Calculated properties

Lu2O3 (R-3c), (0001) facet, 7.4 Å thick film by HSE → ionisation energy 4.72 eV
Ni5Pt3Si4 (I-42m) by r²SCAN → volume per atom 13.4 A^3/atom
CoS2Cl2 (C2/m), (001) surface, 7.0 Å film by LDA → electron work function 5.74 eV
Ca2HfO4 (Pbam), (100) facet, 14.2 Å thick film by HSE → theoretical lowest direct bandgap 3.709 eV